First-principles data

gas-phase reaction AuMe(NCMe) → AuMe + MeCN, NCMe: acetonitrile; a collision-limit estimate on PBE0-D3(BJ) (remark: not checked against measurements); log10 of an upper bound on the high-pressure rate constant in s⁻¹ (200 °C): 4.9; log10 of an upper bound on the high-pressure rate constant in s⁻¹ (300 °C): 7.0; log10 of an upper bound on the high-pressure rate constant in s⁻¹ (400 °C): 8.5
gas-phase reaction CoCl2(NCMe) → CoCl2 + MeCN, NCMe: acetonitrile; a collision-limit estimate on CCSD(T)//PBE0-D3(BJ) (remark: not checked against measurements); log10 of an upper bound on the high-pressure rate constant in s⁻¹ (200 °C): 6.3; log10 of an upper bound on the high-pressure rate constant in s⁻¹ (300 °C): 7.9; log10 of an upper bound on the high-pressure rate constant in s⁻¹ (400 °C): 9.1
gas-phase reaction Ni(CO)3(N2) → Ni(CO)2(N2) + CO; a collision-limit estimate on r2SCAN-D4//PBE0-D3(BJ) (remark: not checked against measurements); log10 of an upper bound on the high-pressure rate constant in s⁻¹ (200 °C): 3.7; log10 of an upper bound on the high-pressure rate constant in s⁻¹ (300 °C): 6.2; log10 of an upper bound on the high-pressure rate constant in s⁻¹ (400 °C): 7.9
gas-phase reaction SF4 → SF3 + F; a collision-limit estimate on CCSD(T)//PBE0-D3(BJ) (remark: not checked against measurements); log10 of an upper bound on the high-pressure rate constant in s⁻¹ (200 °C): -25.3; log10 of an upper bound on the high-pressure rate constant in s⁻¹ (300 °C): -17.7; log10 of an upper bound on the high-pressure rate constant in s⁻¹ (400 °C): -12.3
gas-phase reaction Ta(NtBu)(NH2)3 → Ta(NtBu)(NH2)2 + NH2; a collision-limit estimate on ωB97M-V//PBE0-D3(BJ) (remark: not checked against measurements); log10 of an upper bound on the high-pressure rate constant in s⁻¹ (200 °C): -28.1; log10 of an upper bound on the high-pressure rate constant in s⁻¹ (300 °C): -19.9; log10 of an upper bound on the high-pressure rate constant in s⁻¹ (400 °C): -14.2
the gas-phase reaction ZnCl2(NHMe2) → ZnCl2 + HNMe2; a collision-limit estimate on ωB97M-V//PBE0-D3(BJ) (remark: not checked against measurements); log10 of an upper bound on the high-pressure rate constant in s⁻¹ (200 °C): 6.0; log10 of an upper bound on the high-pressure rate constant in s⁻¹ (300 °C): 8.0; log10 of an upper bound on the high-pressure rate constant in s⁻¹ (400 °C): 9.3
gas-phase reaction Cu(nacnac)(thf) → Cu(nacnac) + THF, nacnac: N,N'-dimethyl-2,4-pentanediiminato, thf: tetrahydrofuran; a collision-limit estimate on ωB97M-V//PBE0-D3(BJ) (remark: not checked against measurements); log10 of an upper bound on the high-pressure rate constant in s⁻¹ (200 °C): 13.0
the gas-phase reaction Hf(NMe2)3(OH) → Hf(NMe2)2(OH) + NMe2; a collision-limit estimate on ωB97M(2)//PBE0-D3(BJ) (remark: not checked against measurements); log10 of an upper bound on the high-pressure rate constant in s⁻¹ (200 °C): -24.0; log10 of an upper bound on the high-pressure rate constant in s⁻¹ (300 °C): -16.4; log10 of an upper bound on the high-pressure rate constant in s⁻¹ (400 °C): -11.1